* Cs₂PbSnBr₆ (space group P4/mmm, #123), P4/mmm order with 33% unlike pairs: r2SCAN+D3(BJ) (remark: doubtful: it includes the strain energy of another functional's geometry) energy relative to the Fm-3m order 0.391 meV/atom